Simulation summary

When the reaction CHCHCO* → CHCHC* + O* on Rh(211) is calculated with r²SCAN+rVV10//rev-vdW-DF2 (remark: the same calculation in rev-vdW-DF2 missed its lab check; the slab's lower magnetic state isn't used), the activation energy from the adsorbed reactant is 0.89 eV.
We ran RPBE//rev-vdW-DF2 on the Langmuir–Hinshelwood step HCOOH* + O* → HCOO* + OH* on the (0001) surface of Ru precovered with 11.8 O per nm² (supercell area of 1.02 nm²) and found that its transition-state energy relative to the separately adsorbed reactants is 0.83 eV, its reverse activation barrier from the separately adsorbed products is 0.75 eV and its transition-state destabilisation relative to the clean surface, both energies referenced to the gas (positive = less stable) is 1.87 eV.
We ran CCSD(T)//ωB97X-D3(BJ) on the gas-phase insertion pathway from WF₆ + SiH₂ to W(SiH₂F)F₅ (remark: the same calculation in ωB97M-V missed its lab check on transition metals' reaction enthalpies) and found that its enthalpy of reaction at 298 K is -195.7 kJ/mol.
When a Bi_Zr center in baddeleyite (ZrO₂) (minimum-energy configuration at every charge state) is calculated with HSE06 (remark: not checked against measurements), the lowest principal value of the elastic dipole tensor for q = +1, EF = E_VBM (positive = expansive) is 0.2 eV, the elastic dipole tensor, middle principal component, q = +1, EF at VBM, positive if the defect expands the lattice is 4.2 eV and the largest principal value of the elastic dipole tensor in charge state +1 with the Fermi level at the VBM (positive for lattice expansion) is 7.3 eV.
We ran HSE06 on an Irᵢ center in monoclinic HfO₂ [P2₁/c, no. 14] (spin-polarized, total moment 1 μB at charge state 0 and 0 μB at charge state -1, not the lowest-energy structure but a metastable one at charge state 0) (remark: one charge is never the lowest (negative U); the host also self-traps holes; such values missed their lab check) and found that its PL FWHM (0 K, hole capture, initial charge -1) is 0.46 eV.
We ran r²SCAN on interstitial H in amorphous InGaZnO4 (cooled at 3 K/ps) (168-atom sample no. 6) (remark: a learned potential made the glass; not checked against measurements; the RPA puts such levels lower in energy) and found that its E_CBM − ε(+1/-1) for the lowest-energy site at each q (hydride only at q = -1) is -1.18 eV.
We ran ωB97M-V without VV10//ωB97X-D3(BJ) on gaseous MnBr(CO)2 (name: bromodicarbonylmanganese) and found that its dipole moment is 4.17 D.
We ran r²SCAN ΔSCF on r²SCAN+rVV10 geometries on a Hf atom (in C7H11HfN; bonded to N and 5 C, and to 2 O of the surface) of the adsorbed product of the step O-H* + O-Hf(C5H5)(NMe2)2* → (O)2Hf(C5H5)(NMe2)* + HNMe2 (earlier: HfCp(NMe2)3 binds at O-H and loses NMe2 as HNMe2) on amorphous SiO2 with 4.1 OH per nm² (coverage 0.69 per nm²) (remark: its lab check passed, but had no case like this; one small patch, and a learned potential made the glass; the surface is metastable, as it has a lower form; its calibration, in a metal, may not carry over; the product may have lower forms; less sure for a transition metal in a compound) and found that its Hf 4f7/2 core ionization energy (relative to the vacuum level of the surface with no adsorbate, calibrated using one experimental peak) is 22.43 eV.
We ran HSE06 at r²SCAN's lattice on a C_N center in β-Si₃N₄ (charge -1, Cs symmetry, local vibrational mode: the only one) (remark: may lie within the host's longitudinal optical band) and found that its ω_harm is 1178 1/cm.
When a surface Si atom (bonded to 3 Co and 3 Si, and to Cl of the adsorbate; 0.1 Å below the adsorbate-free surface's top heavy atom) beside reacted GeCl4 (split into Cl3Ge (on Co and Si) and Cl (on Co and Si)) on bare CoSi2(111), ending in a Si-Co-Si trilayer (coverage 0.91 per nm²) is calculated with r²SCAN on r²SCAN+rVV10 geometries (remark: other products may be lower), the initial-state Bader charge of Si (no core hole) is 0.93 e and the Bader atomic charge q(Si) in the core-hole final state, hole charge counted is -0.01 e.
We ran r²SCAN+rVV10 on one Ar atom on free-standing monolayer 1H-MoS2 with one Mo vacancy (in the physisorbed state) and found that its distance d from the membrane midplane is 4.84 angstrom, its off-center distance from the middle of the defect, parallel to the surface is 0.07 angstrom, its partial charge on Ar (Bader) is -0.01 e, its shortest distance between the guest Ar and the S atoms of the sheet is 3.76 angstrom, its maximum displacement magnitude u_max among sheet atoms is 0.00 angstrom and its net magnetic moment is 0.00 μB.
We ran scalar-relativistic CCSD(T) on a neutral K atom interacting with a neutral Mn atom in vacuum (lowest electronic state found, relative to the separated-atom limit) (remark: not checked against measurements) and found that its energy relative to the separated atoms at R = 1.1 Å is 49.37 eV, its energy relative to the separated atoms at R = 1.2 Å is 33.50 eV, its energy relative to the separated atoms at R = 1.3 Å is 23.04 eV, its energy relative to the separated atoms at R = 1.4 Å is 16.19 eV, its energy relative to the separated atoms at R = 1.5 Å is 11.67 eV and its energy relative to the separated atoms at R = 1.6 Å is 8.612 eV.
When the reaction MoF* → Mo* + F* on Mo(110) precovered with 8.9 C per nm² (1.12 nm² cell) is calculated with optB88-vdW//rev-vdW-DF2 (remark: the same calculation in rev-vdW-DF2 missed its lab check on clean surfaces' barriers; the layer has a lower arrangement that the search missed; the barrier may be too high, as the path starts above the reactants' lowest state; the surface itself rearranges; the layer rearranges into a higher form than its reference, and a lower one may exist; may include a further rebuilding of the surface; the barrier may be too low, as DFT didn't follow the whole path), the transition-state destabilisation relative to the clean surface, both energies referenced to the gas (positive = less stable) is -0.83 eV.
When a Ga atom (bonded to 4 O; 3.79 Å from the defect) at an O vacancy holding one H (charge -1; as H on metal; the missing O was bonded to 3 Ga; nearest metals Ga at 1.8 Å, Ga at 1.9 Å, Ga at 2.4 Å, Ga at 3.3 Å and Ga at 3.6 Å) in amorphous Ga2O3 is calculated with r²SCAN (remark: not checked against measurements; a learned potential made the glass; metals trap two of the electrons, and in HSE06 such forms are almost never as stable as charge +1; without the cell's charged background, about 0.2 eV higher per unit of positive charge; with the core hole its sign may differ), the initial-state ΔBE(Ga 1s) vs. the Ga mean in the defect-free film is 0.34 eV and the initial-state gallium 1s core-electron binding energy minus that of the same atom without the defect is 0.15 eV.
We ran DD-r²SCAN on Y on Si's site in diamond cubic Si [Fd-3m] (net spin 0 μB at charge +1 and 1 μB at charge 0) (remark: such values missed their lab check) and found that its vertical transition energy for radiative electron capture, initial charge state +1 is 0.77 eV and its E_abs for hole photoemission to the valence band from q = +1 (vertical) is 0.38 eV.
We ran HSE06 at r²SCAN's lattice on the C_Si–Hᵢ complex in 4H-SiC (4H polytype, charge +1, Cs symmetry, local vibrational mode: the highest of 6, mainly a stretch of C-H) and found that its harmonic wavenumber for a supercell of 96 lattice sites with single-k-point sampling is 3087 1/cm.
When the first transition state in the aqueous cleavage of the B-O bond of B(OH)2-OSi(OH)3 (a cluster model of borosilicate glass) by acetic acid (3 further explicit waters, etchant at 1 mol/L, associative path; at this point: B-O forms and H transfer) is calculated with B3LYP-D4/C-PCM, the B–O distance to the leaving group is 1.440 angstrom, the imaginary-mode frequency νi (magnitude) is 656 1/cm, the boron–oxygen separation along the forming bond is 1.657 angstrom and the bond angle between the attacking and departing groups is 106 °.
We ran r²SCAN+rVV10 on the band of the Mo-F stretch of F bonded to Mo (one mode per cell) at the reacting site after the step O-MoF5* + H2O → O-MoF4(OH)* + HF (earlier: MoF6 binds at O-H and loses F as HF) on α-Al₂O₃(0001) (hydroxylated, bridging OH: 15.3 nm⁻²) (1.4 nm² surface cell) (remark: the product may have lower forms) and found that its average length of the bonds undergoing the stretching vibration is 1.851 angstrom, its axial component of the bond's Cartesian interatomic force constant is 23.0 eV/Å² and its relative weight of the specified vibration in the band is 77 %.
We ran rev-vdW-DF2 on the elementary step CH₂OH* → CH₂* + OH* on NiAl(110) with mixed Al/Ni termination and found that its TS C···O distance (bond cleavage) is 2.11 angstrom, its absolute value of the transition-state imaginary frequency, frozen slab is 284 1/cm, its net atomic Bader charges summed over the adsorbate in the transition state is -1.02 e and its ΔE_ZPE‡ for the forward reaction is -0.12 eV.
When a Ga atom (bonded to 4 O; 3.10 Å from the defect) at interstitial H (charge +1; as a hydroxyl; nearest metals In at 2.5 Å, In at 2.6 Å, In at 2.8 Å, Ga at 3.1 Å and In at 3.1 Å) in amorphous multicomponent oxide with In, Ga and Zn cations in a mole ratio of 4:1:1 is calculated with LAK on r²SCAN geometries (remark: such values missed their lab check; a learned potential made the glass), the nuclear quadrupole coupling constant C_Q of ⁷¹Ga is 15.3 MHz.
When an Er_Si center in zinc-blende GeSi (ordered structure, charge state +1, off-center Er, free-carrier scattering neglected, defect concentration 1 × 10²⁰ cm⁻³) is calculated with r²SCAN + T-matrix and Boltzmann transport (remark: this method missed its lab check on dopants that give free carriers; rough, as its electronic state depends on the k-points; the real, disordered material conducts heat much less well; sensitive to a small gap between the defect's levels), the relative decrease in lattice thermal conductivity κL at room temperature is 80 % and the 1/κ_defective − 1/κ_pristine at room temperature is 32 m K/kW.
We ran r²SCAN+rVV10//rev-vdW-DF2 on IrCl₃* + H* → IrCl₂* + HCl* on Ir(111) (remark: this method puts whole depositions too far uphill; a bond is so stretched that an adsorbate may be little more than its pieces) and found that its reaction energy with each species adsorbed separately is 1.01 eV.
We ran PBE0-D3(BJ)/SMD//B3LYP-D4 on the aqueous cleavage of the Si-C bond of SiF3-CH(SiH3)2 (a cluster model of SiC or SiCO) by HF (3 further explicit waters, etchant at 1 mol/L, an alternative to the lowest path found, associative path) (remark: this method missed its lab check) and found that its ΔG‡ at 25 °C (maximum rise in G from the reactants or any prior minimum) is 158.0 kJ/mol.
We ran rev-vdW-DF2 on the formation of surface-bound EtCp and one O adatom from the adsorbed ring species cyclo[C(CH₂CH₃)(O)CHCHCHCH] on Ni(111) and found that its TS C···O distance (bond cleavage) is 1.90 angstrom, its absolute value of the transition-state imaginary frequency, frozen slab is 348 1/cm, its net atomic Bader charges summed over the adsorbate in the transition state is -0.89 e and its ΔE_ZPE‡ for the forward reaction is -0.05 eV.